{"formula": "wurtzite GaN", "sg": "P63mc", "case": "N on Ga's site, charge -2, spin 1, about C1 symmetry, nucleus: Ga with 4 N at 1.84 to 2.01 Å, 2.79 Å from the atom with the most spin", "xc": "DD-PBE0 on HSE06 geometries", "remark": "the state is in doubt; the ground state is unsure; the isotropic part lacks core polarization", "isotropic hyperfine parameter a(⁶⁹Ga) [MHz]": -10.7, "dipolar hyperfine coupling T(⁶⁹Ga) (A∥ = A_iso + 2T) [MHz]": 0.69}
{"formula": "monoclinic gallium oxide", "case": "C_O-Liᵢ complex, charge 0, spin 1/2, on the O site with 4 Ga at a mean 2.01 Å, about C1 symmetry, nucleus: Ga with 5 O at 1.89 to 2.14 Å, 1 C at 2.00 Å and 1 Li at 2.27 Å, 2.0 Å from the atom with the most spin", "xc": "DD-PBE0 on HSE06 geometries", "remark": "this charge is never the stable one; the isotropic part lacks core polarization", "isotropic hyperfine parameter a(⁶⁹Ga) [MHz]": -118, "dipolar hyperfine coupling T(⁶⁹Ga) (A∥ = A_iso + 2T) [MHz]": 2.80}
{"formula": "gallium arsenide", "case": "Be_Ga-V_As complex, charge +1, spin 1/2, about Cs symmetry, nucleus: Ga with 3 As at 2.45 to 2.46 Å, with the most spin", "xc": "DD-PBE0 on HSE06 geometries", "remark": "this charge is never the stable one; the isotropic part lacks core polarization", "isotropic hyperfine parameter a(⁶⁹Ga) [MHz]": 756, "dipolar hyperfine coupling T(⁶⁹Ga) (A∥ = A_iso + 2T) [MHz]": 66.5}